First-principles data

Q: What does PBE0-D3(BJ) give for gaseous BH2N(C(CH3)(NCH(CH3)2))(CH(CH3)2)?
A: The molecular dipole is 3.70 D, the ε_HOMO is -6.23 eV, the calculated ΔE_HOMO-LUMO is 5.87 eV, the zero-point correction is 700.6 kJ/mol and the absolute entropy at 298 K and standard pressure is 495 J/(mol K).

Task: estimate the ωB97M-V without VV10//ωB97X-D3(BJ) result for gaseous Mo(cod)(CO) (name: carbonyl(1,5-cyclooctadiene)molybdenum).
Answer: net dipole moment 3.91 D

Q: What does scalar-relativistic r²SCAN give for a single gas-phase pair of neutral Ne and Re atoms (lowest-energy state found, μ > 0 for Re(δ+) polarity)?
A: The dipole moment at a separation of 3.25 Å is -0.31 D.

Task: estimate the PBE0-D3(BJ) result for gaseous LaCp3(NH3).
Answer: permanent electric dipole moment 3.93 D, ε_HOMO -5.68 eV, calculated E_gap (HOMO-LUMO) 4.82 eV, ZPE correction to the electronic energy 756.4 kJ/mol, S°_298 561 J/(mol K) and strongest IR band position (harmonic) 774 cm⁻¹

Task: estimate the ωB97X-D3(BJ) result for gaseous Si(NH2)3(OCH2CH3).
Answer: net dipole moment 1.07 D

Task: estimate the scalar-relativistic r²SCAN result for a single gas-phase pair of neutral K and Ru atoms (lowest-energy state found, μ > 0 for Ru(δ+) polarity).
Answer: dipole moment at a separation of 2 Å -3.89 D, dipole moment at a separation of 2.2 Å -5.99 D, dipole moment at a separation of 2.4 Å -6.24 D and dipole moment at a separation of 2.6 Å -6.48 D

Task: estimate the scalar-relativistic r²SCAN result for a single gas-phase pair of neutral Ru and Xe atoms (lowest-energy state found, μ > 0 for Xe(δ+) polarity).
Answer: dipole moment at a separation of 2.4 Å 0.20 D, dipole moment at a separation of 2.6 Å 2.78 D, dipole moment at a separation of 2.8 Å 2.39 D, dipole moment at a separation of 3 Å 1.96 D and dipole moment at a separation of 3.25 Å 1.45 D

Q: What does ωB97X-D3(BJ) give for gaseous MoO(CH3O)(OH)F2?
A: The net dipole moment is 3.56 D.

Q: What does scalar-relativistic r²SCAN give for a single gas-phase pair of neutral Kr and Pt atoms (lowest-energy state found, μ > 0 for Pt(δ+) polarity)?
A: The dipole moment at a separation of 0.8 Å is 0.03 D, the dipole moment at a separation of 0.9 Å is -0.88 D, the dipole moment at a separation of 1 Å is -0.27 D, the dipole moment at a separation of 1.1 Å is 0.41 D, the dipole moment at a separation of 1.2 Å is 0.82 D and the dipole moment at a separation of 1.3 Å is 0.97 D.

Task: estimate the ωB97X-V result for gaseous Mo(cyclo[NSiH2NHSiH2])(OH)F4.
Answer: net dipole moment 5.15 D

Q: What does scalar-relativistic r²SCAN give for an isolated pair of neutral Fe and Pt atoms (lowest electronic state found, positive if the Pt end is positive)?
A: The dipole moment at a separation of 1.3 Å is 1.16 D, the dipole moment at a separation of 1.4 Å is 0.31 D, the dipole moment at a separation of 1.5 Å is -0.25 D, the dipole moment at a separation of 1.6 Å is -0.81 D, the dipole moment at a separation of 1.8 Å is -1.89 D and the dipole moment at a separation of 2 Å is -2.59 D.

Q: What does ωB97M-V without VV10//ωB97X-D3(BJ) give for gaseous AsBr2 (name: arsenic dibromide)?
A: The net dipole moment is 1.38 D.

Q: What does rev-vdW-DF2 give for gaseous Co(C13H15)2 (C13H15 has SMILES CC(C)(C)[c-]1ccc2ccccc21) (from the crystal with space group P21/c, 2 formula units per primitive cell)?
A: The permanent electric dipole moment (μ) is 0.06 D and the d_avg(Co–C) is 2.109 angstrom.

Q: What does ωB97M-V without VV10//ωB97X-D3(BJ) give for gaseous SnH3Br (name: bromotrihydridotin)?
A: The net dipole moment is 2.27 D.

Q: What does ωB97M-V without VV10//ωB97X-D3(BJ) give for gaseous BMe(OtBu) (name: (tert-butoxo)(methyl)boron)?
A: The net dipole moment is 1.38 D.

Task: estimate the ωB97M-V without VV10//ωB97X-D3(BJ) result for gaseous PO (name: phosphorus monoxide).
Answer: net dipole moment 2.10 D

Q: What does scalar-relativistic r²SCAN give for a single gas-phase pair of neutral Hf and Re atoms (lowest-energy state found, μ > 0 for Re(δ+) polarity)?
A: The dipole moment at a separation of 1.6 Å is -2.06 D, the dipole moment at a separation of 1.8 Å is -1.52 D and the dipole moment at a separation of 2 Å is -1.95 D.

Q: What does ωB97M-V without VV10//ωB97X-D3(BJ) give for gaseous TaH2F (name: fluorodihydridotantalum)?
A: The net dipole moment is 0.29 D.

Q: What does scalar-relativistic r²SCAN give for an isolated pair of neutral He and Au atoms (lowest electronic state found, positive if the Au end is positive)?
A: The dipole moment at a separation of 0.35 Å is -0.61 D, the dipole moment at a separation of 0.4 Å is -0.59 D, the dipole moment at a separation of 0.45 Å is -0.55 D, the dipole moment at a separation of 0.5 Å is -0.51 D, the dipole moment at a separation of 0.6 Å is -0.57 D and the dipole moment at a separation of 0.7 Å is -0.82 D.

Task: estimate the ωB97X-D3(BJ) result for gaseous HfCpCl2.
Answer: net dipole moment 3.55 D

Q: What does ωB97M-V without VV10//ωB97X-D3(BJ) give for gaseous CoCl(NH2) (name: amidochlorocobalt)?
A: The net dipole moment is 3.30 D.

Task: estimate the ωB97M-V without VV10//ωB97X-D3(BJ) result for gaseous BCl2(NH3) (name: amminedichloroboron).
Answer: net dipole moment 5.95 D

Task: estimate the ωB97X-D3(BJ) result for gaseous Ir(cyclo[CH2CH2CHCHCH2CHCHCH])(acac) (acac: acetylacetonate).
Answer: net dipole moment 1.95 D

Task: estimate the scalar-relativistic r²SCAN result for an isolated pair of neutral B and O atoms (lowest electronic state found, positive if the O end is positive).
Answer: dipole moment at a separation of 0.05 Å 0.03 D, dipole moment at a separation of 0.07 Å 0.29 D, dipole moment at a separation of 0.1 Å 1.69 D, dipole moment at a separation of 0.125 Å 1.41 D, dipole moment at a separation of 0.15 Å 0.41 D and dipole moment at a separation of 0.2 Å -0.76 D

Q: What does scalar-relativistic r²SCAN give for a single gas-phase pair of neutral Be and K atoms (lowest-energy state found, μ > 0 for K(δ+) polarity)?
A: The dipole moment at a separation of 1.3 Å is 5.50 D, the dipole moment at a separation of 1.4 Å is 5.86 D, the dipole moment at a separation of 1.5 Å is 6.11 D, the dipole moment at a separation of 1.6 Å is 6.28 D, the dipole moment at a separation of 1.8 Å is 6.85 D and the dipole moment at a separation of 2 Å is 6.91 D.

Task: estimate the PBE0-D3(BJ) result for gaseous Sr(dmamp)2 (dmamp: 1-dimethylamino-2-methyl-2-propoxo).
Answer: permanent electric dipole moment 2.76 D, ε_HOMO -5.70 eV, calculated E_gap (HOMO-LUMO) 4.87 eV, ZPE correction to the electronic energy 1042.1 kJ/mol, S°_298 647 J/(mol K) and strongest IR band position (harmonic) 2979 cm⁻¹

Q: What does PBE0-D3(BJ) give for gaseous GeCl3(NHEt)?
A: The permanent electric dipole moment is 2.81 D, the ε_HOMO is -7.78 eV, the calculated E_gap (HOMO-LUMO) is 6.24 eV, the ZPE correction to the electronic energy is 229.3 kJ/mol, the S°_298 is 432 J/(mol K) and the strongest IR band position (harmonic) is 1141 cm⁻¹.

Task: estimate the scalar-relativistic r²SCAN result for a single gas-phase pair of neutral Ti and Au atoms (lowest-energy state found, μ > 0 for Au(δ+) polarity).
Answer: dipole moment at a separation of 2.2 Å -1.49 D

Q: What does scalar-relativistic r²SCAN give for a single gas-phase pair of neutral Ag and Tl atoms (lowest-energy state found, μ > 0 for Tl(δ+) polarity)?
A: The dipole moment at a separation of 0.4 Å is 0.61 D, the dipole moment at a separation of 0.45 Å is -3.17 D, the dipole moment at a separation of 0.5 Å is -0.94 D, the dipole moment at a separation of 0.6 Å is 2.03 D, the dipole moment at a separation of 0.7 Å is 1.20 D and the dipole moment at a separation of 0.8 Å is 0.91 D.

Task: estimate the PBE0-D3(BJ) result for gaseous Ni(CH2CHCH2)Cp.
Answer: molecular dipole 0.60 D, ε_HOMO -5.54 eV, calculated ΔE_HOMO-LUMO 4.66 eV, zero-point correction 407.2 kJ/mol and absolute entropy at 298 K and standard pressure 379 J/(mol K)

Task: estimate the ωB97M-V without VV10//ωB97X-D3(BJ) result for gaseous Zr(OtBu)3 (name: tris(tert-butoxo)zirconium).
Answer: net dipole moment 0.08 D

Q: What does ωB97X-D3(BJ) give for gaseous ZrH(N(CH3)2)3?
A: The net dipole moment is 2.26 D.